DFT results

C14H22N8O12 (P-1) by r2SCAN+rVV10 -> volume per atom 8.9 A^3/atom
Mg11 Pd1 Y1 (C2/m) by r2SCAN -> DOS at the Fermi level 0.51 per eV per atom
Ag2 Ni1 Np1 O6 (R-3) by HSE06 -> magnitude of the largest Ni magnetic moment within atomic spheres 1.62 μ_B, magnitude of the largest Np magnetic moment within atomic spheres 0.34 μ_B, magnitude of the largest Ag magnetic moment within atomic spheres 0.15 μ_B, magnitude of the largest O magnetic moment within atomic spheres 0.14 μ_B
Gd1 O3 Y1 (Pnma) by HSE06 -> theoretical smallest direct band-gap energy Eg,dir 5.71 eV
Y2MgTe4 (Fd-3m) by r2SCAN+rVV10 -> average Y Bader charge 1.88 e, average Mg Bader charge 1.61 e, average Te Bader charge -1.34 e
Y2ScSbO7 (Imma) by r2SCAN -> volume per atom 12.6 A^3/atom
Nb2 Te6 Zr1 (C2/m) by r2SCAN+rVV10 -> elastic constant C44 30.0 GPa, elastic constant C55 20.2 GPa, elastic constant C66 29.2 GPa, elastic constant C15 1.7 GPa, elastic constant C25 4.5 GPa, elastic constant C35 17.1 GPa
Cr2 Ni1 O4 (Ima2) by r2SCAN+U -> effective mass of electrons 8.20 mₑ